Computed values

compound & symmetry & case & method & remark & result \\
\hline
rubidium cobalt nickel sulfide (Rb$_2$Co$_2$NiS$_4$) & Fmmm & (110) slab, film 7.3 angstroms in thickness & r2SCAN+rVV10 & - & surface formation energy 0.95 J m-2 \\
intermetallic RhPt$_3$ & Pm$\bar{3}$m & (111) slab, film 4.5 angstroms in thickness & WC & doubtful & electronic density of states near the Fermi level (within about 0.2 eV) 2.260 states/eV per atom \\
D022 titanium trialuminide & - & vanadium dopant on an Al site (site 2 of 2), 1 out of 27 & PET-OMat-S (machine-learned potential) & - & energy of substitution 0.97 eV \\
rutile GeO2 & P42/mnm & (100) surface, 6.6 Å film & PBEsol & - & electron affinity 6.07 eV \\
sodium bismuth oxide (Na$_3$BiO$_4$) & P2/c & (110) slab, film 8.5 angstroms in thickness & r2SCAN+D3(BJ) & doubtful: it includes the strain energy of another functional's geometry & surface formation energy 1.55 J m-2 \\
copper ruthenium oxide (Cu$_2$Ru$_3$O$_8$) & C2/m & (100) slab, film 9.4 angstroms in thickness & r²SCAN & - & magnetization M 0.15 μB/atom \\
potassium dichloroiodate & C2/c & (001) slab, film 8.7 angstroms in thickness & PBEsol & - & calculated min. direct gap 2.610 eV \\
barium copper silicide (BaCuSi) & P$\bar{6}$m2 & (11$\bar{2}$0) slab, film 12.3 angstroms in thickness & HSE06 & - & calculated E$_g$ 0.00 eV \\
intermetallic TaMnPt$_2$ & P4/mmm & Hf dopant on a Ta site, 1 out of 8 & r2SCAN+rVV10 & doubtful: the average over energy may be far from the value at the Fermi level itself, and can even change the other way & electronic density of states near the Fermi level (within about 0.4 eV) 0.382 states/eV per atom; spin polarisation of the electronic states near the Fermi level -47.34 % \\
TiNiP & Pnma & (001) surface, 3.4 Å film & PBEsol & - & electronic density of states near the Fermi level (within about 0.2 eV) 1.318 states/eV per atom \\
Sn$_4$Se$_3$S & Cm & - & r2SCAN+rVV10 & - & strong-absorption onset (α = 10 μm⁻¹) 1.395 eV; R at 589 nm 51.47 %; 589 nm refractive index 4.928; imaginary refractive index (589 nm) 2.341; 193 nm refractive index 1.138; imaginary refractive index (193 nm) 2.049 \\
SnSTe & R3m & Hf substituting for Sn (3-fold site), 1 in 8 & AM05 & doubtful: it includes the strain energy of another functional's geometry & energy of substitution -2.47 eV \\
intermetallic Ba$_2$Mg$_{17}$ & R$\bar{3}$m & Ca dopant on a Ba site, 1 out of 4 & LDA & doubtful: it includes the strain energy of another functional's geometry & energy of substitution 0.50 eV \\
MnB$_2$SnO$_6$ & R$\bar{3}$ & Ni dopant on a B site, 1 out of 8 & r²SCAN & - & lattice constant a 4.794 Å; lattice constant c 15.15 Å; average nearest-neighbor distance at the 3-coordinate dopant site 1.900 Å; atomic volume change ΔΩ/Ω$_0$ -0.323 % \\
CoSb2-type iridium pernitride & - & As dopant on a N site (site 1 of 2), 1 out of 32 & optB88-vdW & - & calculated widest DOS gap near the Fermi level E$_F$ 0.231 eV; calculated HOMO-LUMO gap 0.231 eV \\
Al2GaB3N6 & P31m & (10-10) surface, 4.3 Å film & r²SCAN & - & calculated E$_g$ 2.38 eV \\
strontium nickel germanide (SrNi$_3$Ge$_2$) & P6$_3$/mmc & (10$\bar{1}$0) slab, film 3.5 angstroms in thickness & HISS & - & electronic density of states near the Fermi level (within about 0.2 eV) 0.663 states/eV per atom \\
scandium tantalum nitride (ScTaN$_2$) & P6$_3$/mmc & (11$\bar{2}$0) slab, film 7.6 angstroms in thickness & PBEsol & - & work function Φ 3.57 eV \\
Ti4SnSiN2 & P-6m2 & - & r²SCAN & - & electronic density of states near the Fermi level (within about 0.4 eV) 0.550 states/eV per atom \\
indium gallium arsenide (In$_7$GaAs$_8$) & I$\bar{4}$m2 & - & LDA & - & calculated HOMO-LUMO gap 0.000 eV \\
In3Al3P5As & P1 & neutral P vacancy (site 4 of 5), 24-atom cell, from the pure elements & LDA & doubtful: it includes the strain energy of another functional's geometry & E$_f$ 3.22 eV \\
intermetallic ScAuCuGa & F$\bar{4}$3m & - & r²SCAN & - & lattice constant a 6.367 Å \\
molybdenum cobalt nickel silicide (Mo$_2$CoNi$_3$Si$_6$) & Pm & - & SCAN+rVV10 & doubtful: it includes the strain energy of another functional's geometry & E$_{mix}$ (ref. MoNi$_2$Si$_3$ and MoCo$_2$Si$_3$, both R3m) 11.40 meV/atom \\
zirconium titanium vanadium nitride (ZrTiV$_4$N$_2$) & Imma & - & r²SCAN & - & average distance from Zr to its 5 nearest neighbors 2.215 Å \\